Task: estimate the DFT-r2SCAN result for Li_{Al} in trigonal Al₃Ni₂ (P-3m1, trigonal) (the lowest of the inequivalent sites, rich limits set by the pure elements or spontaneous vacancies, ignoring other compounds) (remark: not checked against measurements).
Answer: solution energy (Ni-rich, Li from bulk Li) 0.44 eV and solution energy (Al-rich, Li from bulk Li) 1.50 eV

Q: What does DFT-r2SCAN give for a Zn atom (neighbours O at 1.92, 1.95 and 2.08 Å; H at 1.62 Å; nearest metal In at 2.83 Å; 1.62 Å from the defect) at an O vacancy holding one H (charge -1; as H on metal; the missing O was bonded to 3 In and 1 Zn; nearest metals In at 1.8 Å, In at 2.2 Å, Zn at 2.2 Å, In at 2.3 Å and Zn at 3.7 Å) in amorphous 2:1:2 indium-gallium-zinc oxide (remark: such values missed their lab check; a learned potential made the glass; it may ionize in a larger cell; metals trap two of the electrons, and in HSE06 such forms are almost never as stable as charge +1)?
A: The quadrupole coupling C_Q of ⁶⁷Zn is 27.4 MHz and the field-gradient asymmetry η is 0.13.

Task: estimate the HSE06 (relaxed in HSE06) + transition-state theory with r2SCAN prefactors result for hydrogen interstitial in a-SnO₂ (156-atom sample no. 3) (remark: a learned potential made the glass; the activation energy is too high, to judge by measurements on In-Ga-Zn oxides).
Answer: log10 of the defect's diffusivity in cm²/s (charge +1, at 100 °C) -17.2, log10 of the defect's diffusivity in cm²/s (charge +1, at 200 °C) -14.0, log10 of the defect's diffusivity in cm²/s (charge +1, at 300 °C) -12.0 and log10 of the defect's diffusivity in cm²/s (charge +1, at 400 °C) -10.6

Q: What does DD-PBE0 on HSE06 geometries give for the (Zn_{Ga} + v_{Ga}) complex in GaN (charge -1, spin 3/2, about C1 symmetry)?
A: The net spin on all the Ga atoms is -0.03 electrons, the net spin on all the N atoms is 3.02 electrons and the net spin on all the Zn atoms is 0.01 electrons.